ZnReF₆ (space group R-3)
functional: r²SCAN
ΔH_f: -2.4 eV per atom

NiRhF₇ (space group C222₁)
functional: r2SCAN+U
calculated band gap: 0.1 eV

Mn2Hf3Ta2O13 (space group Cm)
functional: GGA-PBE
mass density: 7.28 g/cm³
decomposition energy ΔE_d (compound minus competing phases): 26 meV/atom
atomization energy per atom: 7.01 eV per atom

PaB₁₂ (space group Fm-3m)
functional: GGA-PBE
mass density: 5.68 g/cm³
decomposition energy ΔE_d (compound minus competing phases): -60 meV/atom
atomization energy per atom: 6.61 eV per atom
electronic DOS g(E_F): 0.30 per eV per atom

tantalum pentaiodide (space group P-1)
functional: HSE06
calculated band gap: 1.7 eV

RbSn₂Cl₅ (space group I4/mcm)
functional: r2SCAN+rVV10
net magnetic moment μ: 0.0 μ_B/atom

MnFe₄Rh₂ (space group I4/mmm)
functional: r²SCAN
calculated band gap: 0.0 eV

calcium perrhenate (space group I-4)
functional: r²SCAN
mass density: 5.50 g/cm³
decomposition energy ΔE_d (compound minus competing phases): 25 meV/atom
atomization energy per atom: 5.76 eV per atom
measured: CaRe2O8 (phase not stated): density 4.94 g/cm³

TlCuFe₂S₄ (space group Fmm2), transition: Néel
functional: r2SCAN+rVV10 fit to orders
MFA antiferromagnetic transition temperature T_N by energy-mapping analysis: 1679 K
Curie–Weiss temperature Θ_CW from exchange parameters fitted to magnetic orderings: -2072 K
spin-wave bandwidth (total-energy mapping method): 198 meV
spin-wave velocity (total-energy mapping): 68.3 km/s

EuZr(BO3)2 (space group P63/m)
functional: r²SCAN
remark: the magnetic order is undecided
maximum atomic magnetic moment μ_max: 6.77 μB
magnetization: 0.67 T
energy by which FM order is favored over the best competing order: 0.0 meV per magnetic atom

La2BeNiO6 (space group Fm-3m)
functional: r2SCAN+U
mass density: 7.04 g/cm³
decomposition energy ΔE_d (compound minus competing phases): 134 meV/atom

sodium beryllium phosphate (space group I-4)
functional: GW (G0W0 from r2SCAN)
calculated band gap: 9.8 eV

LiBeP (space group P4/nmm)
functional: HSE06
net magnetic moment μ: 0.0 μ_B/atom

K₂FeTcO₆ (space group Fm-3m)
functional: r2SCAN+U
maximum atomic magnetic moment μ_max: 4.00 μB
magnetization: 0.00 T
energy by which FM order is favored over the best competing order: -48 meV per magnetic atom

GdPdSn (space group Pnma)
functional: r²SCAN
net magnetic moment μ: 0.0 μ_B/atom

Mn2OCl2 (space group F222)
functional: r²SCAN
net magnetic moment μ: 0.0 μ_B/atom